Ta3VN4O4 (Cm), -1.5% uniaxial strain along [010] / DFT-r2SCAN / unit-cell parameter a 12.92 Å / unit-cell parameter b 3.798 Å / c-axis lattice parameter 6.615 Å / volumetric mass density 7.649 g/cm^3 / average nearest-neighbour interatomic distance 1.887 Å / minimum distance from Ta to its nearest neighbors 1.870 Å
BaPbSn2O6 (I-42m), -1.5% biaxial strain in the (001) plane / DFT-PBE / unit-cell parameter a 5.758 Å / c-axis lattice parameter 8.518 Å / volumetric mass density 7.972 g/cm^3 / average nearest-neighbour interatomic distance 2.209 Å / minimum distance from O to its nearest neighbors 2.069 Å / maximum first-shell bond length around oxygen 2.130 Å